Computed values

hybrid DFT (HSE06) gives orthorhombic HfZr2Co3Ni3Ga3 (Imm2, orthorhombic) a magnetic moment of 0.50 μB per atom. DFT-PBEsol predicts that orthorhombic BaSrCdF6 (Imm2, orthorhombic) has a formation energy of -3.30 eV atom⁻¹. hybrid DFT (HSE06) predicts that In4Ga2N5As (P3m1) (remark: doubtful: it includes the strain energy of another functional's geometry) has a formation energy of 0.07 eV atom⁻¹. DFT (r2SCAN) predicts that trigonal In4Al2AsP5 (P3m1, trigonal) has a mean atomic volume of 24.3 Å^3/atom. hybrid DFT (HSE06) predicts that orthorhombic CuZnSb (Cmcm, orthorhombic) (on the lattice of CuZnBi) has a theoretical E_g of 0.00 eV. DFT-PBEsol gives triclinic CaZrPbO5 (P-1, triclinic) a bulk modulus B_0 of 129 GPa. r2SCAN+D3(BJ) gives monoclinic BaSrH3Br (C2/m, monoclinic) a harmonic mean of the directional hole effective masses of 0.390 m_e, an ω_max(Γ) of the simulation cell of 1031 cm⁻¹ and a mixing enthalpy with respect to P-3m1 Ba2H3Br and P-3m1 Sr2H3Br of 7.556 meV atom⁻¹. HLE16 gives tetragonal RbVN2 (I-42d, tetragonal) (remark: doubtful) an average high-frequency dielectric constant of 15.06 and a long-wavelength index of refraction (isotropic average) of 3.881. DFT-PBEsol predicts that KHg2BSe2S2 (Pmn21) (remark: doubtful) has an average DOS within approximately ±0.4 eV of the Fermi level of 0.114 states/eV per atom. DFT (LDA) predicts that tetragonal ZrZn2Ga (P4/mmm, tetragonal) has an average DOS within approximately ±0.2 eV of the Fermi level of 0.320 states/eV per atom and a mean Fermi velocity ⟨v_F⟩ of 6.262 10⁵ m/s. DFT-PBEsol gives cubic ScFe4Au (F-43m, cubic) a formation energy of -0.17 eV atom⁻¹. DFT (r2SCAN) gives monoclinic Cu2ZnSiS2Te2 (C2, monoclinic) (-0.75% biaxial strain in the (001) plane) a theoretical min. direct gap of 1.109 eV. hybrid DFT (HSE06) predicts that Ag3SO4F (P-43m) (at 4 GPa) has a mean atomic volume of 13.6 Å^3/atom. GFN1-xTB (tight binding) gives SiSn (R-3m) a lowest Γ-point phonon frequency excluding acoustic modes (imaginary reported as negative) of 19.99 cm⁻¹. DFT-PBEsol predicts that rhombohedral HfTeCl2 (R3m, rhombohedral) has a mean atomic volume of 21.6 Å^3/atom. vdW-DF-cx predicts that rhombohedral TlPbTeCl (R3m, rhombohedral) has a formation energy of -0.67 eV atom⁻¹. DFT (r2SCAN) predicts that tetragonal LaPtIn3 (I4mm, tetragonal) (+1% biaxial strain in the (001) plane) has a cell parameter a of 4.571 Å, a cell parameter along the c axis of 11.90 Å, a D_calc of 9.061 g/cm3, an average distance from each atom to its closest neighbor of 2.812 Å, a minimum distance from In to its nearest neighbors of 2.602 Å and a maximum distance from In to its first-shell neighbors of 3.232 Å. As measured, unstrained MgSe (zincblende, F-43m) has a band gap of 4.0 eV. GW (G₀W₀@LDA) gives rock-salt MgSe (Fm-3m) (-2% biaxial strain in the (001) plane) a theoretical min. direct gap of 3.661 eV. RS-DDH predicts that tetragonal scheelite bismuth orthovanadate (+2% uniaxial strain along [001], other dimensions held) has a theoretical E_g of 3.46 eV. DFT-PBEsol gives rhombohedral ordered Mg0.4Zn0.6S0.2Te0.8 (R3m, rhombohedral) (+0.5% biaxial strain in the (11-20) plane) an elastic strain energy of 0.374 meV atom⁻¹ and a mean biaxial stress (tension positive) of 0.430 GPa. PBE0 predicts that orthorhombic GaAlS3 (Cmc21, orthorhombic) has a theoretical E_g of 4.21 eV. optPBE-vdW predicts that tetragonal Ge3C (P-4m2, tetragonal) has a formation energy of 0.52 eV atom⁻¹. hybrid DFT (HSE06) predicts that trigonal WSiGe (P3212, trigonal) has an elastic tensor component C13 of 149.6 GPa, an elastic tensor component C33 of 425.3 GPa, an elastic tensor component C44 of 136.0 GPa, a Voigt-Reuss-Hill Poisson ratio ν_VRH of 0.234, a speed of sound (longitudinal, polycrystalline) of 6.079 km s⁻¹ and a polycrystalline transverse sound velocity of 3.584 km s⁻¹. DFT-PBEsol gives tetragonal RhCu5 (P4/mmm, tetragonal) a 300 K lattice-scattering resistivity in the basal plane of 5.977 uOhm cm, a ρ_ph(300 K) along c of 10.66 uOhm cm, a λ_ep of 0.222 and an electronic mean free path ℓ at 300 K of 14.18 nm. r2SCAN+D3(BJ) gives SrPtTeO6 (P312) a static k value of 8.6. DFT-PBEsol gives Mg3Zn2O5 (R-3m) an elastic tensor component C13 of 93.04 GPa, an elastic tensor component C33 of 325.1 GPa, an elastic tensor component C44 of 76.67 GPa, a Voigt-Reuss-Hill Poisson ratio ν_VRH of 0.271, a speed of sound (longitudinal, polycrystalline) of 7.697 km s⁻¹ and a polycrystalline transverse sound velocity of 4.316 km s⁻¹. MACE-MPA-0 (machine-learned potential) gives rhombohedral Mo2CrMn3 (R-3m, rhombohedral) a bulk modulus B_0 of 207 GPa. rVV10 predicts that orthorhombic ordered GeS1.5Te0.5 (Pmn21, orthorhombic) (remark: without LO-TO splitting) has a highest phonon wavenumber at q = 0 (without LO–TO splitting) of 365 cm⁻¹. DFT-PBEsol gives trigonal SrSn2Te3 (P-3m1, trigonal) a lowest Γ-point phonon frequency excluding acoustic modes (imaginary reported as negative) of 49.92 cm⁻¹. DFT-PBEsol predicts that orthorhombic LiAg3O2 (Amm2, orthorhombic) has an ω_max(Γ) of the simulation cell of 624.4 cm⁻¹. DFT-PBEsol gives tetragonal Li2Mg2SbBi (P4mm, tetragonal) a mean atomic volume of 24.2 Å^3/atom. DFT-PBEsol gives orthorhombic MoGeSi (Fdd2, orthorhombic) a lowest Γ-point phonon frequency excluding acoustic modes (imaginary reported as negative) of 123.6 cm⁻¹.